Simulation summary

InGaZnO4 (amorphous, quench rate = 3 K/ps), O atom (bonded to 3 In and 1 Ga at 1.87 to 2.43 Å), pristine structure from quench run 2 by HSE06 on r²SCAN geometries (remark: such values missed their lab check; a learned potential made the glass) -> ¹⁷O quadrupolar coupling constant C_Q -2.77 MHz